Calculated properties

[rev-vdW-DF2] chlorine adatom on the (111) surface of iridium (remark: this method missed its lab check on binding energies): harmonic Gibbs free energy of adsorption at 10 Pa and 200 °C = -2.22 eV, harmonic Gibbs free energy of adsorption at 10 Pa and 300 °C = -2.01 eV, harmonic Gibbs free energy of adsorption at 10 Pa and 400 °C = -1.80 eV
[r2SCAN on r2SCAN+rVV10 geometries] organosilicate glass (SiCOH) with CH3/Si = 1 (Si₂₂C₂₂O₃₃H₆₆ model), reaction Si-O + H2O → Si-OH + H-O of one molecule with one Si-O bond, one site selected for a low-lying transition state and product, d(Si–O) = 1.65 Å, ∠Si–O–Si = 128°, attacked Si with 3 O and 1 C neighbors, leaving O with 2 Si (remark: not checked against measurements; the glass is a bond-switching model): energy of the pre-reaction complex relative to the gas-phase molecule and the bare glass = -0.28 eV
[optB88-vdW//rev-vdW-DF2] atomic H adsorbed on Si-terminated C54-TiSi2(111) precovered with 3.7 N(CH3)2 per nm², slab cell with a surface area of 1.36 nm² (remark: the same calculation in rev-vdW-DF2 missed its lab check on clean surfaces): formation energy relative to H₂(g) = -0.40 eV, change in adsorption energy relative to the clean surface (positive = weaker binding) = -0.15 eV
[r2SCAN+rVV10] amorphous Al2O3 with 7.2 OH per nm², reaction O-H* + MoCl5 → O-MoCl4* + HCl at a full inhibitor layer of butylphosphonic acid (bound by BuPO3H2 + OH* → PC4H10O3* + H2O; 5.4 per nm²), 1.11 nm² cell (remark: not checked against measurements; from a constrained structure, not a true saddle; one patch of a glass that a learned potential made; the reference layer relaxed to a lower form; the slab has a lower form): ETS relative to the separated reactants = 8.91 eV, activation barrier from the adsorbed state = 9.43 eV, change in transition-state energy due to the inhibitor (inhibited − uninhibited, most favorable site on each) = 10.23 eV
[HSE06 on r2SCAN geometries] amorphous InGaZnO4 (cooled at 270 K/ps), In atom (bonded to 5 O at 2.04 to 2.41 Å), defect-free, quenched sample 6 (remark: such values missed their lab check, which had only other elements; a learned potential made the glass): indium-115 quadrupolar coupling C_Q = 251 MHz
[GGA-PBEsol] antipolar Pbca-ZrO₂ with 12.5% of the host cations replaced by germanium, fully relaxed Zr₂₈Ge₄O₆₄ supercell, one special quasi-random structure (remark: not checked against measurements; the monoclinic phase is strongly distorted): energy referenced to the monoclinic P2_1/c phase = 69.2 meV per formula unit
[r2SCAN+rVV10] Si-substituted Hf₀.₅Zr₀.₅O₂ (monoclinic, P21/c) with a Si cation fraction of 6.25%, -1% biaxial strain relative to the polar phase's (001) plane, lowest-energy orientation for this phase, one Hf₁₅Zr₁₅Si₂O₆₄ SQS cell (remark: the monoclinic phase is strongly distorted): mass density ρ = 7.715 g/cc, effective polar phonon frequency = 345 cm⁻¹
[LDA] 5-layer stack of WS2 in AbA BcB CaC AbA CaC stacking, site letters run upward through the stack, cations lowercase and anions uppercase (remark: not checked against measurements): vdW gap d_vdW between layers 1 and 2 from the bottom (atomic plane to atomic plane) = 2.936 angstrom, vdW gap d_vdW between layers 2 and 3 from the bottom (atomic plane to atomic plane) = 2.942 angstrom, vdW gap d_vdW between layers 3 and 4 from the bottom (atomic plane to atomic plane) = 2.942 angstrom, vdW gap d_vdW between layers 4 and 5 from the bottom (atomic plane to atomic plane) = 2.936 angstrom
[HSE06 (partly with r2SCAN force constants) + T-matrix and Boltzmann transport] zincblende GaP (F-43m), point defect H_P, q = 0, H displaced into an interstitial–vacancy-like geometry, n_def = 1 × 10²⁰ cm⁻³ (remark: the same calculation in r2SCAN missed its lab check): average phonon-defect scattering rate at 0.5 THz = 0.041 ns⁻¹, average phonon-defect scattering rate at 1 THz = 0.80 ns⁻¹, average phonon-defect scattering rate at 1.5 THz = 6.7 ns⁻¹, average phonon-defect scattering rate at 2 THz = 75 ns⁻¹, average phonon-defect scattering rate at 3 THz = 75 ns⁻¹
[HSE] interstitial H in amorphous In-Ga-O with an In/Ga atomic ratio of 2/1 (remark: a learned potential made the glass; not checked against measurements; some of its traps are shallow in r2SCAN, and may ionise in a larger cell): SD over sites of E(OH beside 2 trapped e⁻) − E(hydride) at q = -1 = 0.47 eV
[GGA-PBEsol] o-HfO₂ (Pca2₁, polar), pinned to the (001) surface mesh of the polar phase at -3% biaxial strain, own lowest-energy film orientation (remark: not checked against measurements): ΔE vs. polar Pca21 film = -64.3 meV per formula unit
[RPBE on r2SCAN+rVV10 geometries] single cesium adatom on a suspended pristine graphene membrane (remark: the same calculation in r2SCAN+rVV10 missed its lab check): binding energy at the most stable site, relative to the free atom (positive = bound) = 1.10 eV, saddle-point energy for permeation relative to the free atom = 17.00 eV